DFT results

Ru substituting for Ni at the Σ5 (310)[001] symmetric tilt grain boundary in fluorite NiSi₂, solute swapped for a Ni atom 3.5 Å from the plane of the boundary, one per 0.92 nm² of boundary area by DFT-r2SCAN (remark: not checked against measurements) → segregation energy from a substitutional site in bulk NiSi2 (negative if bound) 0.31 eV